Computed values

[BLYP] Ni4AgCuSnSb in I-4m2 (remark: doubtful: it includes the strain energy of another functional's geometry): E_mix (ref. Ni4AgCuSn2 and Ni4AgCuSb2, both P4/mmm) = -5.811 meV atom⁻¹